Computed values

Task: estimate the PBEsol on HSE06 geometries result for an Os substitutional in diamond (C) (charge -1, spin 1/2, about C3v symmetry, nucleus: C with 3 C at 1.49 to 1.52 Å and 1 Os at 1.85 Å, 1.85 Å from the atom with the most spin, mean of 3 alike).
Answer: carbon-13 contact hyperfine coupling 1.14 MHz, ¹³C anisotropic hyperfine parameter b (A∥ = a + 2b) 2.27 MHz and site spin magnetisation (Voronoi-cell integration) 0.030 electrons

Task: estimate the PBEsol on HSE06 geometries result for a Co dopant on a Si site in 3C-SiC (F-43m, cubic) (3C polytype, charge -1, spin 2, about D2d symmetry, nucleus: C with 3 Si at 1.85 Å and 1 Co at 1.99 Å, 1.99 Å from the atom with the most spin, mean of 4 alike) (remark: not a gapped ground state in this method).
Answer: carbon-13 contact hyperfine coupling 3.97 MHz, ¹³C anisotropic hyperfine parameter b (A∥ = a + 2b) 3.80 MHz and site spin magnetisation (Voronoi-cell integration) 0.206 electrons